Simulation summary

mBJ run on Sr2ScTaO6 (P4/mmm) (remark: doubtful) finished: CBM effective mass = 0.56 mₑ
LDA run on Ag4CuBr5 (R3m) finished: CBM effective mass = 0.15 mₑ
HSE run on TaCoSi (R-3m) finished: CBM effective mass = 2.60 mₑ
LDA run on C2H2Cl4 (P2_1/c) (remark: doubtful) finished: CBM effective mass = 3.04 mₑ
r²SCAN run on BaNiO3 (barium nickel trioxide) (P6_3mc), under biaxial strain of +2% in the (10-10) plane (remark: doubtful) finished: CBM effective mass = 1.62 mₑ
rVV10 run on C10H8I2N2Ni (C2/c) (remark: doubtful) finished: CBM effective mass = 3.17 mₑ
GGA-PBEsol run on KLiSn4Cl10 (I422), at a pressure of 4.5 GPa (remark: doubtful: the result may have an error that comes from the set-up or the analysis) finished: CBM effective mass = 0.43 mₑ
r2SCAN+D3(BJ) run on C12H24N2S2 (P-1) finished: CBM effective mass = 3.52 mₑ
rev-vdW-DF2 run on In4Ga2Se5S (P3m1) (remark: doubtful: the gap is so narrow that the bands may be inverted) finished: CBM effective mass = 0.06 mₑ
r²SCAN run on Mn3WO6 (R-3), under uniaxial strain of -1.5% in the [11-20] direction, other dimensions fixed (remark: not the ground state; doubtful) finished: CBM effective mass = 1.81 mₑ
HSEsol run on CsNa2Bi (R-3m) finished: CBM effective mass = 0.07 mₑ
r²SCAN run on Cu6V2S4TeSe3 (Cm), under biaxial strain of +0.5% in the (001) plane (remark: doubtful) finished: CBM effective mass = 1.60 mₑ
rVV10 run on CH7Ga3O (P-1), under biaxial strain of -2.4% in the (010) plane (remark: doubtful) finished: CBM effective mass = 3.65 mₑ
LDA run on Te2O2SeS (Pm) finished: CBM effective mass = 0.27 mₑ
HSE06+D3 run on hexaiodobenzene (periodobenzene) finished: CBM effective mass = 0.63 mₑ
TM run on SiO2 (silicon dioxide) (P6_322), -1% uniaxial strain parallel to [1-100] finished: CBM effective mass = 0.58 mₑ [expt.: SiO2 (amorphous): electron mass = 0.5 m_e (film, tunnelling effective mass, thermally grown thin oxide, Fowler-Nordheim tunnelling)]
mBJ run on GeSe2 (germanium(IV) selenide) (I-42d), at a pressure of 4 GPa finished: CBM effective mass = 0.46 mₑ
MS-PBEl run on Cs2ScI5 (P4/mmm), +0.75% uniaxial strain along [001] finished: CBM effective mass = 3.16 mₑ
TASK run on HgGa2SSe3 (P1) finished: CBM effective mass = 0.20 mₑ
TPSS run on SrTaNO2 (Pmc2_1), +2% uniaxial strain parallel to [010] finished: CBM effective mass = 0.56 mₑ
GGA-PBEsol run on Ca4Ti3O10 (I4/mmm) finished: CBM effective mass = 0.56 mₑ
r2SCAN+D3(BJ) run on C7H4BrNS (P2_1) finished: CBM effective mass = 2.38 mₑ
r²SCAN run on KBiHf2O6 (Amm2) finished: CBM effective mass = 1.14 mₑ
rev-vdW-DF2 run on Ge2In2S5 (P-3m1) (remark: doubtful) finished: CBM effective mass = 0.29 mₑ